potassium dititanate (K2Ti2O5) [Pbam] (element: O) was studied in r2SCAN, where its mean screening shift of O 1s equals 1.29 eV.
Within r2SCAN, Ba4O8TeV2 [C2/m] (element: O) is found to have a mean screening shift of O 1s of 1.29 eV.